{"formula": "Fe3(O2)4(PO4)2", "sg": "P-1", "xc": "r2SCAN+U+rVV10", "elastic stiffness constant C45 [GPa]": 1.7, "elastic stiffness constant C46 [GPa]": 2.8, "elastic stiffness constant C56 [GPa]": 0.9}
{"formula": "Sr2PtHfO6", "sg": "Fm-3m", "xc": "HSE06", "theoretical energy gap [eV]": 3.74}